Formula, Case, Method, Remark, log10 k_des (s⁻¹) at 200 °C, log10 k_des (s⁻¹) at 300 °C, log10 k_des (s⁻¹) at 400 °C
"CH3C(CH2)CH3* on Al/Cu-terminated η2-CuAl(001), Miller indices in the b < c < a setting", -, detailed balance with unit sticking on optB88-vdW//rev-vdW-DF2, the same calculation in rev-vdW-DF2 missed its lab check on binding energies, 4.6, 6.9, 8.4
Al(N(CH3)2)F2 on the Al/Ru-terminated RuAl(110) surface, -, detailed balance with unit sticking on r²SCAN+rVV10//rev-vdW-DF2, the same calculation in rev-vdW-DF2 missed its lab check on binding energies; the slab's lower magnetic state isn't used, -8.8, -4.1, -0.9
"Al(2,4-pentanedionato)(CH3)2 adsorbed on the (100) face of Rh", acac: acetylacetonate, detailed balance with unit sticking on r²SCAN+rVV10//rev-vdW-DF2, the same calculation in rev-vdW-DF2 missed its lab check on binding energies, -11.4, -5.9, -2.0
"1,3-cyclohexadiene molecule adsorbed on the (100) surface of iridium", "chd: 1,3-cyclohexadiene", detailed balance with unit sticking on optB88-vdW//rev-vdW-DF2, the same calculation in rev-vdW-DF2 missed its lab check on binding energies, -11.6, -6.3, -2.7
cyclopentadiene adsorbed on Al-terminated NiAl(100), -, detailed balance with unit sticking on rev-vdW-DF2, this method missed its lab check on binding energies, -9.8, -4.8, -1.4
HCN on Al/Cu-terminated θ-CuAl2(101), -, detailed balance with unit sticking on optB88-vdW//rev-vdW-DF2, the same calculation in rev-vdW-DF2 missed its lab check on binding energies, 1.4, 4.1, 6.0
Al(CH3)2Cp adsorbed on Al-terminated Ni2Al3(10-11), -, detailed balance with unit sticking on rev-vdW-DF2, "this method missed its lab check on binding energies; an adsorbate's ring lies on the surface, and has nearly left its metal", 0.0, 3.6, 6.0